First-principles data

- amorphous phase of Si₃N₄, reaction Si-N + H2S → Si-SH + H-N of one molecule with one Si-N bond, after reaction at one 1.78 Å bond chosen for a low-lying TS, a site with 4 N neighbors on the attacked Si and 3 Si on the leaving N, at 108° and 112° to the bond: r²SCAN+rVV10 (remark: a learned potential made the glass; other bonds change too; the molecule splits at another bond first; the attacked bond doesn't fully break) Bader charge on Si at the site of attack 3.00 e, Bader charge on the leaving N atom -2.02 e, q_Bader(S of the molecule) -0.68 e, atoms-in-molecules (AIM) net charge of the transferred hydrogen 0.46 e
- individual Mo adatom at the Au(111) B-step with triangular microfacets: transition-state theory on r²SCAN+rVV10 (remark: this method missed its lab check on barriers; the adatom is metastable, as it's lower once it enters or rearranges the surface) step-down hop rate per path at 25 °C 270000 s⁻¹, step-down hop rate per path at 100 °C 6.3e+06 s⁻¹, step-down hop rate per path at 250 °C 2.3e+08 s⁻¹, step-down hop rate per path at 400 °C 1.7e+09 s⁻¹
- an N dangling bond (backed by three Ga) near the interface of SiO2 on GaN(1-100), 0.9 Å into the GaN from interface 2: HSE06 (remark: one site in one model; this method failed its lab check on Si and SiC) thermodynamic charge-state transition energy (0/-1) from the valence band top of GaN 1.46 eV, conduction band minimum of GaN minus the (0/-1) charge transition level 1.75 eV, (0/-1) charge transition level above the a-SiO₂ VBM 2.73 eV, thermodynamic transition level (0/-1), energy below the conduction band minimum of amorphous SiO₂ 4.74 eV
- one In atom filling a single Ru vacancy 1.3 Å beneath the Al-terminated (100) facet of RuAl: rev-vdW-DF2 z(In) − z(top atoms of clean surface) -1.33 angstrom, off-center displacement of In 0.08 angstrom, shortest d(In–Al) 2.75 angstrom, shortest d(In–Ru) 2.88 angstrom, Bader charge on In -0.31 e, largest shift in a host atom's position 0.33 angstrom
- the gas-phase ion-pair formation e⁻ + InH2I → InHI⁺ + H⁻ + e⁻: r²SCAN-D4//ωB97X-D3(BJ) (remark: not checked against measurements) thermodynamic threshold energy at 0 K 9.23 eV
- methylated a-SiO₂ slab modeling SiOCH, bearing 2.8 Si-CH₃ groups and 1.4 OH groups per nm², pivalic acid adsorbed, at a gas pressure of 10 Pa, in a 1.45 nm² simulation cell: transition-state theory on HSE06-D3(BJ)//r²SCAN+rVV10 (remark: not checked against measurements; one patch of a glass that a learned potential made; the slab may have a lower form) log10 of the equilibrium fractional coverage by the intact molecule at 250 °C, ignoring reactions -5.4
- polar orthorhombic (Pca21) HfO2 with Al on 6.25% of the cation sites, Sc on 6.25% of the cation sites and compensating vacancies on 3.12% of the O sites, stress-free, one quasi-random Hf28Al2Sc2O62 cell: r²SCAN+rVV10 average Bader charge of Al 2.59 e, average Bader charge of Hf 2.72 e, average Bader charge of Sc 2.13 e, average Bader charge of O -1.38 e
- SiO₂/Si(110) stack, O atom (bonded to 2 Si at 1.64 to 1.65 Å with an angle of 128°; 3.3 Å from the defect's centre; 0.9 Å into the amorphous SiO2 from the interface) at a Si dangling bond (backed by three Si, a centre of the Pb family) (charge +1; 1.1 Å into the Si from the interface) in a stack: HSE06 ΔSCF (remark: atoms' shifts narrowly missed their lab check; one small model of the interface) O 1s BE shift vs. the same atom without the defect 0.47 eV